First-principles data

## SrYF5 [No. 15], hafnium incorporated on the yttrium sublattice, in the growth regime where the defect forms most readily
r2SCAN with HSE06 band edges results
formation energy E_f of the defect with charge 0 for a Fermi level at the top of the valence band: 0.91 eV

## HfP2 (hafnium diphosphide) [No. 62], holes in the valence band
HSE06 + SOC results
Seebeck coefficient α for a doping density of 1e+19/cm³ at room temperature: 2 μV K⁻¹
Seebeck coefficient α for a doping density of 1e+21/cm³ at room temperature: 7 μV K⁻¹